Formula; Symmetry; Theory; Result
CaCuO4Rh; C2/c; r2SCAN+U; "Cu NQCC (absolute value) 53.4 MHz; highest-frequency Cu NQR line 27.4 MHz; electric field gradient Vzz at Rh 14.2 ×10²¹ V/m²; (Vxx − Vyy)/Vzz at the Rh site 0.79"
CdHgSr; P-6m2; r²SCAN; "Hg NQCC (absolute value) 369 MHz; highest-frequency Hg NQR line 184 MHz"
AuBa2NPt; P4/mmm; r2SCAN+rVV10; "Au NQCC (absolute value) 98.9 MHz; highest-frequency Au NQR line 49.4 MHz"
BIrNi2Zn; P4/mmm; r²SCAN; "Ir NQCC (absolute value) 541 MHz; highest-frequency Ir NQR line 271 MHz"